amorphous In-Ga-Zn oxide (In:Ga:Zn = 2:3:1), O atom (bonded to 2 Ga and 1 Zn; to 2 Ga and 2 Zn without the defect; 2.46 Å from the defect) at an O vacancy holding one H (charge +1; as H on metal; the missing O was bonded to 1 In, 2 Ga and 1 Zn; nearest metals Ga at 2.0 Å, Ga at 2.2 Å, Zn at 2.2 Å, In at 2.6 Å and Ga at 2.9 Å) | HSE06 on r2SCAN geometries (remark: such values missed their lab check; a learned potential made the glass; includes a lasting rearrangement of the glass) | ¹⁷O quadrupolar coupling constant C_Q: 6.32 MHz
amorphous InGaZnO4 cooled from the melt at 3 K/ps, O atom (bonded to 1 In and 2 Ga at 1.87 to 2.10 Å), pristine, quenched model 1 | r²SCAN (remark: such values missed their lab check; a learned potential made the glass) | ¹⁷O quadrupolar coupling constant C_Q: 6.04 MHz | EFG tensor asymmetry: 0.28
amorphous In-Ga-Zn oxide (In:Ga:Zn = 1:3:2), O atom (bonded to 1 In and 2 Ga; 2.91 Å from the defect) at an O vacancy holding two H (charge +2; as one H on metal and a hydroxyl; the missing O was bonded to 2 Ga and 1 Zn; nearest metals Ga at 1.9 Å, Ga at 2.0 Å, Zn at 2.9 Å, Ga at 3.3 Å and Ga at 3.3 Å) | LAK on r2SCAN geometries (remark: such values missed their lab check; a learned potential made the glass) | ¹⁷O quadrupolar coupling constant C_Q: 5.39 MHz
In-Ga-Zn oxide (amorphous, 2:1:1 metal atomic ratio), O atom (bonded to 2 In and 1 Zn; 3.15 Å from the defect) at an O vacancy (charge 0; the missing O was bonded to 3 In and 1 Zn; nearest metals Zn at 1.7 Å, In at 1.8 Å, In at 2.2 Å, In at 2.6 Å and Zn at 3.5 Å) | LAK on r2SCAN geometries (remark: such values missed their lab check; a learned potential made the glass) | ¹⁷O quadrupolar coupling constant C_Q: 5.96 MHz
amorphous Ga-Zn oxide (Ga:Zn = 5:1), O atom (bonded to 3 Ga at 1.87 to 1.98 Å), defect-free, quenched sample 1 | r2SCAN with semicore states (remark: such values missed their lab check; a learned potential made the glass) | ¹⁷O quadrupolar coupling constant C_Q: 3.75 MHz
amorphous In-Zn oxide (In:Zn = 5:1), O atom (bonded to 3 In and 1 Zn at 2.03 to 2.23 Å), defect-free, quenched sample 2 | r²SCAN (remark: such values missed their lab check; a learned potential made the glass) | ¹⁷O quadrupolar coupling constant C_Q: -1.17 MHz | EFG tensor asymmetry: 0.58
non-crystalline In-Zn oxide of metal composition In:Zn = 1:1, O atom (bonded to 1 In and 3 Zn; 2.86 Å from the defect) at interstitial H (charge +1; as a hydroxyl; nearest metals Zn at 2.5 Å, Zn at 2.5 Å, In at 2.8 Å, In at 2.9 Å and In at 3.1 Å) | HSE06 on r2SCAN geometries (remark: such values missed their lab check; a learned potential made the glass) | ¹⁷O quadrupolar coupling constant C_Q: -2.51 MHz
In-Ga-Zn oxide (amorphous, 2:2:1 metal atomic ratio), O atom (bonded to 3 In and 1 Ga at 1.94 to 2.36 Å), pristine, quenched model 1 | r2SCAN with semicore states (remark: such values missed their lab check; a learned potential made the glass) | ¹⁷O quadrupolar coupling constant C_Q: 2.90 MHz
non-crystalline In-Ga oxide of metal composition In:Ga = 1:1, O atom (bonded to 1 In and 2 Ga at 1.85 to 2.09 Å), pristine, quenched model 3 | HSE06 on r2SCAN geometries (remark: such values missed their lab check; a learned potential made the glass) | ¹⁷O quadrupolar coupling constant C_Q: 6.32 MHz
a-In2O3, O atom (bonded to 4 In; 3.46 Å from the defect) at interstitial H (charge +1; as a hydroxyl; nearest metals In at 2.5 Å, In at 2.5 Å, In at 2.7 Å, In at 2.8 Å and In at 2.9 Å) | HSE06 on r2SCAN geometries (remark: such values missed their lab check; a learned potential made the glass) | ¹⁷O quadrupolar coupling constant C_Q: -3.48 MHz
amorphous In-Ga-Zn oxide (In:Ga:Zn = 5:1:6), O atom (bonded to 2 In and 2 Zn; 3.33 Å from the defect) at interstitial H (charge -1; as H on metal; nearest metals Zn at 1.7 Å, Zn at 1.8 Å, In at 2.6 Å, In at 2.9 Å and Ga at 3.0 Å) | LAK on r2SCAN geometries (remark: such values missed their lab check; a learned potential made the glass; usually not the lowest form at this charge) | ¹⁷O quadrupolar coupling constant C_Q: 2.79 MHz
In-Ga-Zn oxide (amorphous, 3:1:1 metal atomic ratio), O atom (bonded to 2 Ga and 1 Zn; 2.90 Å from the defect) at interstitial H (charge -1; as H on metal; nearest metals Zn at 1.7 Å, In at 1.9 Å, Zn at 2.5 Å, Ga at 3.0 Å and In at 3.1 Å) | HSE06 on r2SCAN geometries (remark: such values missed their lab check; a learned potential made the glass; usually not the lowest form at this charge) | ¹⁷O quadrupolar coupling constant C_Q: 4.76 MHz
In-Ga-Zn oxide (amorphous, 5:1:3 metal atomic ratio), O atom (bonded to 2 In and 2 Zn; 3.54 Å from the defect) at interstitial H (charge -1; as H on metal; nearest metals In at 1.8 Å, Zn at 1.9 Å, In at 2.3 Å, Ga at 2.5 Å and Zn at 3.4 Å) | LAK on r2SCAN geometries (remark: such values missed their lab check; a learned potential made the glass; usually not the lowest form at this charge; the sign means little, as η is near 1) | ¹⁷O quadrupolar coupling constant C_Q: 2.20 MHz
amorphous In-Ga-Zn oxide (In:Ga:Zn = 3:2:1), O atom (neighbours Ga at 1.92 Å (which has 5 O), In at 2.09 Å (5 O), In at 2.16 Å (6 O), In at 2.47 Å (5 O); 3.69 Å from the defect) at an O vacancy (charge +2; the missing O was bonded to 2 In and 2 Ga; nearest metals In at 2.2 Å, Ga at 2.2 Å, Ga at 2.3 Å, In at 2.4 Å and In at 3.0 Å) | LAK on r2SCAN geometries (remark: such values missed their lab check; a learned potential made the glass; includes a lasting rearrangement of the glass) | ¹⁷O quadrupolar coupling constant C_Q: 2.96 MHz | EFG tensor asymmetry: 0.67
non-crystalline In-Ga oxide of metal composition In:Ga = 3:1, O atom (bonded to 2 In and 1 Ga; 2.89 Å from the defect) (the lower in coupling of 2 such) at an O vacancy holding one H (charge -1; as H on metal; the missing O was bonded to 1 In and 2 Ga; nearest metals Ga at 1.8 Å, In at 2.0 Å, Ga at 2.7 Å, Ga at 3.0 Å and Ga at 3.5 Å) | r²SCAN (remark: such values missed their lab check; a learned potential made the glass; it may ionize in a larger cell; metals trap two of the electrons, and in HSE06 such forms are almost never as stable as charge +1) | ¹⁷O quadrupolar coupling constant C_Q: -5.11 MHz | EFG tensor asymmetry: 0.51
a-Ga2O3, O atom (bonded to 3 Ga; 3.43 Å from the defect) at interstitial H (charge -1; as a hydroxyl; nearest metals Ga at 2.4 Å, Ga at 2.4 Å, Ga at 2.8 Å, Ga at 3.2 Å and Ga at 3.4 Å) | HSE06 on r2SCAN geometries (remark: such values missed their lab check; a learned potential made the glass; metals trap two of the electrons, and in HSE06 such forms are almost never as stable as charge +1; includes a lasting rearrangement of the glass) | ¹⁷O quadrupolar coupling constant C_Q: 5.82 MHz